DFT results

When S2 Se2 Ta1 W1 (space group P3m1) is calculated with PBE+D3(BJ), the unit cell dimension a is 3.289 Å, the unit-cell edge length c is 12.37 Å, the ρ_calc is 8.406 g/cm^3 and the ⟨dNN⟩ is 2.480 Å.

We ran MACE-MPA-0 (machine-learned potential) on Hf1 N4 Sc3 (space group Pm-3m) (+3% uniaxial deformation along [001], cell otherwise fixed) (remark: without LO-TO splitting) and found that its highest Γ-point phonon frequency is 495 cm-1.

When Hf2VN3 (space group I4/mmm) (on the lattice of Hf2ZrN3) is calculated with DFT (r2SCAN), the total magnetic moment per atom is 0.4 μB per atom.

When Fe1 Mn2 Ni12 Pd1 (space group Pmmm) is calculated with DFT (PBEsol), the density of states within about 0.4 eV of the Fermi energy is 1.155 states/eV per atom, the spin polarization near the Fermi level is -25.19 % and the maximum site-projected spin moment is 3.139 Bohr magnetons.

When Al1 Ga2 O6 Sc1 (space group Cm) (biaxially strained by +1.5% in the (100) plane) is calculated with DFT-LDA (remark: doubtful), the direction-averaged hole mass mh (harmonic mean) is 2.694 m₀.

When a sheet of InGaTe2 is calculated with DFT (r2SCAN) (remark: doubtful), the ionization potential (IP) is 5.6 eV.

When Al4 As4 In1 Sb1 (space group Imm2) (+2.4% uniaxial deformation along [100], cell otherwise fixed) is calculated with DFT-LDA, the direction-averaged hole mass mh (harmonic mean) is 0.166 m₀, the total energy per atom referenced to zero strain is 5.145 meV/atom and the axial stress under uniaxial loading (tensile positive) is 2.773 GPa.

We ran MACE-MPA-0+D3(BJ) (machine-learned potential) on Hf3 S3 Se7 Zr2 (space group P3m1) and found that its elastic tensor component C44 is 10.24 GPa and its ν_VRH is 0.200.

We ran DFT (r2SCAN) on Ge1 Hf2 O6 (space group C222) and found that its average electron effective mass is 0.62 m₀.

When Sn2Si3Ge5 (space group C2) (-3% uniaxial strain along [100]) is calculated with hybrid DFT (HSE06), the calculated E_gap is 0.6 eV.

When MnFe6Pt (space group Cmmm) (at 4.5 GPa) is calculated with DFT (PBE), the distance from manganese to the furthest atom in its first coordination sphere is 2.478 Å and the volumetric strain is -2.592 %.

We ran PBE+D3(BJ) on Cu1 In1 O2 (space group P4mm) and found that its ρ_calc is 7.190 g/cm^3, its ⟨dNN⟩ is 2.074 Å, its unit cell dimension a is 3.959 Å, its unit-cell edge length c is 3.099 Å and its ⟨dNN⟩ (In site, 4-fold coordination) is 2.338 Å.